Computed values

crystal; space group; system; theory; remark; isotope shift of the harmonic wavenumber (³⁰Si in place of ²⁸Si at the defect's Si) [cm-1]; isotope shift of the harmonic wavenumber (¹⁸O in place of ¹⁶O at an O 1.73 Å from the defect's Si) [cm-1]
cubic Y2O3; Ia-3; N on O's site next to Si on Y's site, charge -2, C1 symmetry, local vibrational mode: the 2nd highest of 3, mainly a stretch of O-Si; r2SCAN; its lab check passed, but had no case like this; -6.5; -22.0